When YTe2Se in Cmcm is calculated with r²SCAN+rVV10, the selenium 4p band centre (filled states only, Fermi level at zero) is -2.90 eV.
When CaGaBi2 in P4/nmm is calculated with r²SCAN+rVV10, the bismuth 6p band centre (filled states only, Fermi level at zero) is -2.73 eV.
We ran r²SCAN+rVV10 on La8AsP3Te4 in R-3m and found that its arsenic 4p band centre (filled states only, Fermi level at zero) is -2.54 eV, its number of electrons in occupied 3p states per P atom is 3.8, its phosphorus 3p band centre (filled states only, Fermi level at zero) is -2.62 eV, its number of electrons in occupied 5s states per Te atom is 1.6, its tellurium 5s band centre (filled states only, Fermi level at zero) is -11.81 eV and its number of electrons in occupied 5p states per Te atom is 4.4.
We ran r²SCAN+rVV10 on CaPuTe2 in P-3m1 and found that its tellurium 5p band centre (filled states only, Fermi level at zero) is -3.54 eV.
We ran r²SCAN on ordered GeSe0.8S0.2 in C2/m and found that its sulfur 3p band centre (filled states only, Fermi level at zero) is -4.19 eV.
When La2AuTe4 in P21/m is calculated with r²SCAN+rVV10, the tellurium 5s band centre (filled states only, Fermi level at zero) is -11.69 eV, the number of electrons in occupied 5p states per Te atom is 4.4 and the tellurium 5p band centre (filled states only, Fermi level at zero) is -3.21 eV.
We ran r²SCAN on YCo6As4 in P-6m2 and found that its arsenic 4p band centre (filled states only, Fermi level at zero) is -4.96 eV.
When La6SiSb2Te3 in C2/m is calculated with r²SCAN+rVV10, the tellurium 5p band centre (filled states only, Fermi level at zero) is -3.64 eV.
When CuZrVS4 in Imma is calculated with r²SCAN, the sulfur 3p band centre (filled states only, Fermi level at zero) is -3.57 eV.
We ran r²SCAN+rVV10 on LaTe2S in Cmcm and found that its tellurium 5p band centre (filled states only, Fermi level at zero) is -3.19 eV, its number of electrons in occupied 3p states per S atom is 4.7 and its sulfur 3p band centre (filled states only, Fermi level at zero) is -3.10 eV.
We ran r²SCAN+rVV10 on La5ScSe6 in C2/m and found that its selenium 4p band centre (filled states only, Fermi level at zero) is -4.53 eV.
When La6Ge2SeS3 in C2/m is calculated with r²SCAN+rVV10, the germanium 4p band centre (filled states only, Fermi level at zero) is -1.29 eV, the number of electrons in occupied 4p states per Se atom is 4.5, the selenium 4p band centre (filled states only, Fermi level at zero) is -4.08 eV, the number of electrons in occupied 3p states per S atom is 4.6 and the sulfur 3p band centre (filled states only, Fermi level at zero) is -4.28 eV.
When Y6Ge3TeSe2 in C2/m is calculated with r²SCAN+rVV10, the tellurium 5s band centre (filled states only, Fermi level at zero) is -11.99 eV, the number of electrons in occupied 5p states per Te atom is 4.5, the tellurium 5p band centre (filled states only, Fermi level at zero) is -3.63 eV, the number of electrons in occupied 4p states per Se atom is 4.7 and the selenium 4p band centre (filled states only, Fermi level at zero) is -3.93 eV.
We ran r²SCAN on Y4GaSe2S in P2/m and found that its selenium 4p band centre (filled states only, Fermi level at zero) is -4.73 eV, its number of electrons in occupied 3p states per S atom is 4.7 and its sulfur 3p band centre (filled states only, Fermi level at zero) is -5.17 eV.
We ran r²SCAN on Ba2MnNbS6 in Fm-3m and found that its sulfur 3p band centre (filled states only, Fermi level at zero) is -2.54 eV.
We ran r²SCAN+rVV10 on Tl2AgCuSe4 in I-4 and found that its copper 3d band centre (filled states only, Fermi level at zero) is -2.11 eV, its number of electrons in occupied 4p states per Se atom is 4.6 and its selenium 4p band centre (filled states only, Fermi level at zero) is -3.18 eV.